Computed values

## amorphous indium gallium oxide with an atomic In:Ga ratio of 2:1, In atom (with a share of the trapped electrons; neighbours O at 2.09, 2.11, 2.14 and 2.45 Å; nearest metal In at 2.81 Å; 3.11 Å from the defect) at interstitial H (charge -1; as a hydroxyl; nearest metals Ga at 2.4 Å, In at 2.6 Å, Ga at 2.8 Å, In at 3.0 Å and In at 3.1 Å)
HSE06 on r²SCAN geometries results
remark: such values missed their lab check, which had only other elements; a learned potential made the glass; metals trap two of the electrons, and in HSE06 such forms are almost never as stable as charge +1
¹¹⁵In quadrupolar coupling constant C_Q: -211 MHz
EFG tensor asymmetry: 0.78

## amorphous In-Ga-Zn oxide (In:Ga:Zn = 3:2:1), In atom (with a share of the trapped electrons; neighbours O at 2.14, 2.26, 2.27 and 2.34 Å; nearest metal In at 3.00 Å; 4.72 Å from the defect) at interstitial H (charge -1; as a hydroxyl; nearest metals In at 2.4 Å, Zn at 2.4 Å, In at 2.5 Å, Ga at 2.6 Å and In at 3.1 Å)
LAK on r²SCAN geometries results
remark: such values missed their lab check, which had only other elements; a learned potential made the glass; metals trap two of the electrons, and in HSE06 such forms are almost never as stable as charge +1
¹¹⁵In quadrupolar coupling constant C_Q: 283 MHz
EFG tensor asymmetry: 0.65

## amorphous indium zinc oxide with an atomic In:Zn ratio of 1:2, In atom (bonded to 5 O; to 4 O without the defect; 3.92 Å from the defect) at interstitial H (charge -1; as H on metal; nearest metals Zn at 1.6 Å, In at 2.2 Å, Zn at 2.4 Å, In at 3.1 Å and Zn at 3.1 Å)
HSE06 on r²SCAN geometries results
remark: such values missed their lab check, which had only other elements; a learned potential made the glass; usually not the lowest form at this charge
¹¹⁵In quadrupolar coupling constant C_Q: 158 MHz

## amorphous indium zinc oxide with an atomic In:Zn ratio of 2:1, In atom (bonded to 5 O at 2.07 to 2.50 Å), defect-free, melt-quenched sample 7
r²SCAN with semicore states results
remark: such values missed their lab check, which had only other elements; a learned potential made the glass
¹¹⁵In quadrupolar coupling constant C_Q: 211 MHz

## amorphous In-Zn oxide (In:Zn = 1:1), In atom (bonded to 5 O; 3.93 Å from the defect) at interstitial H (charge -1; as H on metal; nearest metals Zn at 1.7 Å, In at 1.9 Å, Zn at 2.9 Å, Zn at 3.3 Å and Zn at 3.4 Å)
HSE06 on r²SCAN geometries results
remark: such values missed their lab check, which had only other elements; a learned potential made the glass; usually not the lowest form at this charge; includes a lasting rearrangement of the glass
¹¹⁵In quadrupolar coupling constant C_Q: -177 MHz

## amorphous indium gallium oxide with an atomic In:Ga ratio of 3:1, In atom (bonded to 6 O; to 5 O without the defect; 3.76 Å from the defect) at interstitial H (charge -1; as H on metal; nearest metals Ga at 1.6 Å, In at 2.4 Å, In at 3.1 Å, In at 3.3 Å and Ga at 3.6 Å)
HSE06 on r²SCAN geometries results
remark: such values missed their lab check, which had only other elements; a learned potential made the glass; usually not the lowest form at this charge; includes a lasting rearrangement of the glass
¹¹⁵In quadrupolar coupling constant C_Q: 240 MHz

## amorphous InGaZnO4 cooled from the melt at 3 K/ps, In atom (neighbours O at 2.02, 2.02, 2.07 and 2.16 Å; nearest metal Ga at 2.99 Å; 2.36 Å from the defect) at an O vacancy (charge +2; the missing O was bonded to 2 In, 1 Ga and 1 Zn; nearest metals Zn at 2.3 Å, Ga at 2.3 Å, In at 2.4 Å, In at 2.4 Å and Zn at 3.7 Å)
HSE06 on r²SCAN geometries results
remark: such values missed their lab check, which had only other elements; a learned potential made the glass
¹¹⁵In quadrupolar coupling constant C_Q: 464 MHz
EFG tensor asymmetry: 0.26

## amorphous InGaZnO_x (In/Ga/Zn molar ratio 4/1/1), In atom (bonded to 4 O; to 5 O without the defect; 2.02 Å from the defect) at an O vacancy (charge 0; the missing O was bonded to 4 In; nearest metals In at 1.6 Å, In at 1.9 Å, In at 2.0 Å, In at 2.7 Å and In at 3.6 Å)
DFT-r2SCAN results
remark: such values missed their lab check, which had only other elements; a learned potential made the glass
¹¹⁵In quadrupolar coupling constant C_Q: 165 MHz
EFG tensor asymmetry: 0.45

## amorphous indium gallium oxide with an atomic In:Ga ratio of 1:1, In atom (with a share of the trapped electrons; neighbours O at 2.09, 2.13, 2.16 and 2.33 Å; nearest metal In at 3.02 Å; 4.16 Å from the defect) at interstitial H (charge -1; as a hydroxyl; nearest metals Ga at 2.3 Å, In at 2.6 Å, In at 2.7 Å, Ga at 2.7 Å and Ga at 2.7 Å)
HSE06 on r²SCAN geometries results
remark: such values missed their lab check, which had only other elements; a learned potential made the glass; metals trap two of the electrons, and in HSE06 such forms are almost never as stable as charge +1; includes a lasting rearrangement of the glass; the sign means little, as η is near 1
¹¹⁵In quadrupolar coupling constant C_Q: 210 MHz
EFG tensor asymmetry: 1

## a-In2O3, In atom (bonded to 6 O; 2.74 Å from the defect) at interstitial H (charge +1; as a hydroxyl; nearest metals In at 2.6 Å, In at 2.7 Å, In at 3.1 Å, In at 3.3 Å and In at 3.4 Å)
LAK on r²SCAN geometries results
remark: such values missed their lab check, which had only other elements; a learned potential made the glass; includes a lasting rearrangement of the glass
¹¹⁵In quadrupolar coupling constant C_Q: -264 MHz

## amorphous InGaZnO_x (In/Ga/Zn molar ratio 5/1/6), In atom (with a share of the trapped electrons; neighbours O at 2.11, 2.12 and 2.20 Å; nearest metal Zn at 3.06 Å; 1.71 Å from the defect) at an O vacancy with one H 2.7 Å away (charge -1; as H on metal; the missing O was bonded to 2 In and 2 Zn; the metals nearest to the vacant site are In at 1.7 Å, Zn at 1.9 Å, In at 2.0 Å, Zn at 2.7 Å and Ga at 3.6 Å)
HSE06 on r²SCAN geometries results
remark: such values missed their lab check, which had only other elements; a learned potential made the glass; it may ionize in a larger cell; metals trap two of the electrons, and in HSE06 such forms are almost never as stable as charge +1
¹¹⁵In quadrupolar coupling constant C_Q: -361 MHz
EFG tensor asymmetry: 0.36

## amorphous In-Ga-Zn oxide (In:Ga:Zn = 10:1:1), In atom (bonded to 5 O; 3.63 Å from the defect) at an O vacancy holding one H (charge -1; as H on metal; the missing O was bonded to 4 In; nearest metals In at 2.0 Å, In at 2.0 Å, In at 2.5 Å, In at 2.5 Å and Zn at 3.4 Å)
DFT-r2SCAN results
remark: such values missed their lab check, which had only other elements; a learned potential made the glass; it may ionize in a larger cell; metals trap two of the electrons, and in HSE06 such forms are almost never as stable as charge +1
¹¹⁵In quadrupolar coupling constant C_Q: 102 MHz
EFG tensor asymmetry: 0.76

## amorphous InGaZnO_x (In/Ga/Zn molar ratio 3/1/1), In atom (bonded to 5 O at 2.07 to 2.29 Å), defect-free, melt-quenched sample 8
r²SCAN with semicore states results
remark: such values missed their lab check, which had only other elements; a learned potential made the glass
¹¹⁵In quadrupolar coupling constant C_Q: -199 MHz

## amorphous InGaZnO_x (In/Ga/Zn molar ratio 2/3/1), In atom (bonded to 5 O; 3.97 Å from the defect) at interstitial H (charge +1; as a hydroxyl; nearest metals Ga at 2.4 Å, Ga at 2.5 Å, Ga at 2.6 Å, In at 2.8 Å and Zn at 2.8 Å)
HSE06 on r²SCAN geometries results
remark: such values missed their lab check, which had only other elements; a learned potential made the glass
¹¹⁵In quadrupolar coupling constant C_Q: -286 MHz

## amorphous In-Zn oxide (In:Zn = 5:1), In atom (bonded to 5 O; 3.31 Å from the defect) at an O vacancy holding two H (charge +2; as one H on metal and a hydroxyl; the missing O was bonded to 2 In and 1 Zn; nearest metals Zn at 1.8 Å, In at 2.2 Å, In at 2.5 Å, In at 3.4 Å and In at 3.4 Å)
DFT-r2SCAN results
remark: such values missed their lab check, which had only other elements; a learned potential made the glass; the sign means little, as η is near 1
¹¹⁵In quadrupolar coupling constant C_Q: -182 MHz
EFG tensor asymmetry: 0.97

## amorphous In-Ga oxide (In:Ga = 1:2), In atom (bonded to 6 O at 2.07 to 2.50 Å), defect-free, quenched sample 3
r²SCAN with semicore states results
remark: such values missed their lab check, which had only other elements; a learned potential made the glass
¹¹⁵In quadrupolar coupling constant C_Q: -268 MHz

## amorphous In-Ga-Zn oxide (In:Ga:Zn = 2:1:2), In atom (bonded to 6 O at 2.15 to 2.41 Å), defect-free, quenched sample 7
LAK on r²SCAN geometries results
remark: such values missed their lab check, which had only other elements; a learned potential made the glass; the sign means little, as η is near 1
¹¹⁵In quadrupolar coupling constant C_Q: 149 MHz

## amorphous InGaZnO_x (In/Ga/Zn molar ratio 3/1/2), In atom (bonded to 5 O; to 6 O without the defect; 2.56 Å from the defect) at an O vacancy (charge +2; the missing O was bonded to 2 In and 1 Zn; nearest metals Zn at 2.2 Å, In at 2.6 Å, In at 2.6 Å, Zn at 2.9 Å and In at 3.1 Å)
LAK on r²SCAN geometries results
remark: such values missed their lab check, which had only other elements; a learned potential made the glass
¹¹⁵In quadrupolar coupling constant C_Q: -242 MHz